Simulation summary

LDA+U run on TeMoO6 in Pm finished: volume = 11.5 Å³/atom